[HSE06-D3(BJ)//r2SCAN+rVV10 with a CCSD(T) cluster correction] (101) face of α-cristobalite (SiO2) bearing 4.9 single silanols (≡Si–OH) per square nanometre, reaction O-H* + BH3 → O-BH2* + H2 (first ligand exchange), A_cell = 1.63 nm² (remark: r2SCAN+rVV10 missed its lab check on barriers): activation barrier (from the adsorbed state) = 1.07 eV, transition-state energy (relative to the separated reactants) = 0.25 eV, reverse barrier (from the adsorbed products) = 1.65 eV